Compound & System & Functional & Remark & Core-level N 1s binding-energy shift (relative to N bonded to 2 H and N in gaseous N2H4) [eV] \\
\hline
aminated monoclinic HfO2(001), with 3.8 bridging NH2 and 3.8 bridging OH per nm² & N atom (bonded to 2 H and N; accepting an H bond from N, donating an H bond to O) of intact adsorbed N2H4, coverage 0.95 per nm² & HSE06 ΔSCF on r2SCAN+rVV10 geometries & not checked against measurements; the surface is metastable, as it has a lower form & -0.90 \\